{"formula": "substitutional Ni at a top-layer Si site of the Si-terminated NbSi2(10-12) surface", "case": "Ni relaxes off the site", "xc": "RPBE on rescaled rev-vdW-DF2 geometries", "remark": "the same calculation in rev-vdW-DF2 missed its lab check on pure metals", "substitution energy relative to bulk Si and ferromagnetic bulk Ni [eV]": 1.10, "segregation energy relative to the equivalent site 4.1 Å below the surface (negative if this site is favored) [eV]": -0.14}
{"formula": "substitutional Ta at a site 4.6 Å below the Ru(10-10) surface", "xc": "r2SCAN+rVV10 on rescaled rev-vdW-DF2 geometries", "remark": "the same calculation in rev-vdW-DF2 missed its lab check on pure metals", "substitutional formation energy E_form (Ta supplied by solid tantalum, Ru removed to solid ruthenium) [eV]": -0.79}
{"formula": "Ta in place of one Rh atom 5.2 Å below the Rh(110) surface", "xc": "BEEF-vdW on rescaled rev-vdW-DF2 geometries", "remark": "the same calculation in rev-vdW-DF2 missed its lab check on pure metals", "substitutional formation energy E_form (Ta supplied by solid tantalum, Rh removed to solid rhodium) [eV]": -2.13}
{"formula": "Si-terminated tetragonal MoSi2(112) with one Mo atom 3.1 Å below the surface replaced by Al", "xc": "BEEF-vdW on rescaled rev-vdW-DF2 geometries", "remark": "the same calculation in rev-vdW-DF2 missed its lab check on pure metals", "substitutional formation energy E_form (Al supplied by solid aluminum, Mo removed to solid molybdenum) [eV]": 2.58, "segregation energy relative to the equivalent site 5.0 Å below the surface (negative if this site is favored) [eV]": -0.28}
{"formula": "Br in place of one Mo atom in the top plane of the Mo(110) surface", "case": "Br relaxes off the site", "xc": "BEEF-vdW on rescaled rev-vdW-DF2 geometries", "remark": "the same calculation in rev-vdW-DF2 missed its lab check on pure metals", "energy to replace one molybdenum atom with bromine, referred to gaseous HBr less half a molecule of H2 and to solid molybdenum [eV]": -1.16, "segregation energy relative to the equivalent site 4.4 Å below the surface (negative if this site is favored) [eV]": -4.92}
{"formula": "N in place of one Si atom 0.6 Å below the Si-terminated C54-TiSi2(111) surface", "case": "axes a < b < c, N relaxes off the site", "xc": "r2SCAN+rVV10 on rescaled rev-vdW-DF2 geometries", "remark": "the same calculation in rev-vdW-DF2 missed its lab check on pure metals; the clean surface is partly reconstructed; metastable, as a structure with a displaced host atom lies lower", "substitution energy of N for Si (N referenced to gas-phase NH3 minus 3/2 H2, Si to solid Si) [eV]": 0.74}
{"formula": "single As_Co defect in the first atomic layer of CoSi2(110) (Co/Si termination)", "xc": "BEEF-vdW on rescaled rev-vdW-DF2 geometries", "remark": "the same calculation in rev-vdW-DF2 missed its lab check on pure metals", "incorporation energy of As in place of Co (As supplied by gaseous AsH3 minus 3/2 H2, removed atom added to the ferromagnetic Co crystal) [eV]": -0.42, "segregation energy relative to the equivalent site 3.8 Å below the surface (negative if this site is favored) [eV]": -2.13}
{"formula": "one N atom filling a single Ni vacancy 3.3 Å beneath the Ni/Si-terminated (010) facet of NiSi", "case": "axes b < a < c, N relaxes off the site", "xc": "r2SCAN+rVV10 on rescaled rev-vdW-DF2 geometries", "remark": "the same calculation in rev-vdW-DF2 missed its lab check on pure metals", "incorporation energy of N in place of Ni (N supplied by gaseous NH3 minus 3/2 H2, removed atom added to the ferromagnetic Ni crystal) [eV]": 2.63, "segregation energy relative to the equivalent site 5.0 Å below the surface (negative if this site is favored) [eV]": -0.30}
{"formula": "one Br atom filling a single Al vacancy 4.4 Å beneath the Al/Ir-terminated (110) facet of IrAl", "xc": "rev-vdW-DF2", "remark": "this method missed its lab check on pure metals", "energy to replace one aluminum atom with bromine, referred to gaseous HBr less half a molecule of H2 and to solid aluminum [eV]": 6.90}
{"formula": "substitutional B atom in the topmost atomic layer of the stepped Ir(211) surface", "case": "B relaxes off the site", "xc": "BEEF-vdW on rescaled rev-vdW-DF2 geometries", "remark": "the same calculation in rev-vdW-DF2 missed its lab check on pure metals", "substitution energy of B for Ir (B referenced to gas-phase BH3 minus 3/2 H2, Ir to solid Ir) [eV]": -1.25, "segregation energy relative to the equivalent site 4.6 Å below the surface (negative if this site is favored) [eV]": -1.97}
{"formula": "substitutional Si at a site 2.5 Å below the Cu(110) surface", "xc": "r2SCAN+rVV10 on rescaled rev-vdW-DF2 geometries", "remark": "the same calculation in rev-vdW-DF2 missed its lab check on pure metals", "substitutional formation energy E_form (Si supplied by solid silicon, Cu removed to solid copper) [eV]": -0.28, "segregation energy relative to the equivalent site 3.7 Å below the surface (negative if this site is favored) [eV]": 0.01}
{"formula": "Pt in place of one Cu atom 1.0 Å below the Al-terminated θ-CuAl2(001) surface", "xc": "BEEF-vdW on rescaled rev-vdW-DF2 geometries", "remark": "the same calculation in rev-vdW-DF2 missed its lab check on pure metals", "substitutional formation energy E_form (Pt supplied by solid platinum, Cu removed to solid copper) [eV]": -1.96, "segregation energy relative to the equivalent site 3.5 Å below the surface (negative if this site is favored) [eV]": -0.23}
{"formula": "platinum incorporated at one Si lattice site 2.7 Å beneath the IrSi(011) surface (Si-terminated)", "case": "axes b < a < c", "xc": "BEEF-vdW on rescaled rev-vdW-DF2 geometries", "remark": "the same calculation in rev-vdW-DF2 missed its lab check on pure metals", "substitutional formation energy E_form (Pt supplied by solid platinum, Si removed to solid silicon) [eV]": 2.99}